{"compound": "TiNb2S6", "space_group": "P-3m1", "system": "(0001) surface", "method": "RPBE", "RPBE adsorption energy of H [eV]": -0.07}
{"compound": "Ni5Al2O8", "space_group": "C2/m", "method": "r2SCAN+U", "mean atomic volume [Å³ per atom]": 9}
{"compound": "Sr2AsO4Cl", "space_group": "P2_1/c", "method": "r²SCAN", "bulk modulus K [GPa]": 31}
{"compound": "Zr2NS", "space_group": "P63/mmc", "system": "(0001) surface", "method": "PET-MAD", "ΔE_ads of undissociated H2 (relaxed and computed with an ML potential) [eV]": -0.17}